Crystal  Symmetry  System  Theory  CBM effective mass [m0]
C14H12F12I2N2  P-1  at 6 GPa  LDA  1.05
tetragonal ordered BiSb<sub>2</sub>O<sub>4</sub>Br<sub>0.5</sub>Cl<sub>0.5</sub>  #139  -  PBEsol  0.27